DFT results

[r²SCAN+U] Ba3CoNb2O9 (space group P-3m1): mean Bader basin volume V_Bader of Ba = 21.4 Å3, mean Bader basin volume V_Bader of Co = 9.1 Å3, mean Bader basin volume V_Bader of Nb = 8.9 Å3, mean Bader basin volume V_Bader of O = 12.8 Å3
[r²SCAN] La₃Au₇Si₄ (space group #12): mean Bader basin volume V_Bader of La = 20.5 Å3, mean Bader basin volume V_Bader of Au = 22.3 Å3, mean Bader basin volume V_Bader of Si = 16.4 Å3
[r²SCAN] BaIr₂ (space group #191): mean Bader basin volume V_Bader of Ba = 25.9 Å3, mean Bader basin volume V_Bader of Ir = 25.9 Å3
[r²SCAN] Pb₂WO₅ (space group #12): mean Bader basin volume V_Bader of Pb = 23.3 Å3, mean Bader basin volume V_Bader of W = 11.8 Å3, mean Bader basin volume V_Bader of O = 16.5 Å3
[r²SCAN] AgCrSe₂ (space group #160): mean Bader basin volume V_Bader of Ag = 19.9 Å3, mean Bader basin volume V_Bader of Cr = 10.7 Å3, mean Bader basin volume V_Bader of Se = 24.7 Å3
[r²SCAN] LaCrSi₂ (space group #63): mean Bader basin volume V_Bader of La = 21.7 Å3, mean Bader basin volume V_Bader of Cr = 14.3 Å3, mean Bader basin volume V_Bader of Si = 21.5 Å3
[r²SCAN+rVV10] TaCu3Po4 (space group P-43m): mean Bader basin volume V_Bader of Ta = 17.8 Å3, mean Bader basin volume V_Bader of Cu = 17.0 Å3, mean Bader basin volume V_Bader of Po = 37.6 Å3
[r²SCAN+U] spinel CdFe2O4 (space group Fd-3m): mean Bader basin volume V_Bader of Cd = 16.5 Å3, mean Bader basin volume V_Bader of Fe = 7.8 Å3, mean Bader basin volume V_Bader of O = 12.8 Å3
[r²SCAN] La₂Rh₂AuSi₃ (space group #38): mean Bader basin volume V_Bader of La = 20.8 Å3, mean Bader basin volume V_Bader of Rh = 19.3 Å3, mean Bader basin volume V_Bader of Au = 26.2 Å3, mean Bader basin volume V_Bader of Si = 16.5 Å3
[r²SCAN] K₂LiNbO₄ (space group #14): mean Bader basin volume V_Bader of K = 19.4 Å3, mean Bader basin volume V_Bader of Li = 3.2 Å3, mean Bader basin volume V_Bader of Nb = 11.9 Å3, mean Bader basin volume V_Bader of O = 19.1 Å3
[r²SCAN] Sr₂HfO₄ (space group #55): mean Bader basin volume V_Bader of Sr = 16.4 Å3, mean Bader basin volume V_Bader of Hf = 10.4 Å3, mean Bader basin volume V_Bader of O = 15.2 Å3
[r²SCAN] BaHgPdF6 (space group C2): mean Bader basin volume V_Bader of Ba = 24.8 Å3, mean Bader basin volume V_Bader of Hg = 19.5 Å3, mean Bader basin volume V_Bader of Pd = 14.7 Å3, mean Bader basin volume V_Bader of F = 15.0 Å3
[r²SCAN] La₂IrGa₇ (space group #115): mean Bader basin volume V_Bader of La = 22.6 Å3, mean Bader basin volume V_Bader of Ir = 24.6 Å3, mean Bader basin volume V_Bader of Ga = 18.2 Å3
[r²SCAN] CmTiO₄ (space group #13): mean Bader volume per curium atom = 15.1 Å3, mean Bader basin volume V_Bader of Ti = 7.0 Å3, mean Bader basin volume V_Bader of O = 12.6 Å3
[r²SCAN] Sc₃IrPd₂ (space group #123): mean Bader basin volume V_Bader of Sc = 10.4 Å3, mean Bader basin volume V_Bader of Ir = 25.3 Å3, mean Bader basin volume V_Bader of Pd = 24.0 Å3
[r²SCAN] Ba₄Pd₃Cu (space group #25): mean Bader basin volume V_Bader of Ba = 30.5 Å3, mean Bader basin volume V_Bader of Pd = 32.9 Å3, mean Bader basin volume V_Bader of Cu = 28.3 Å3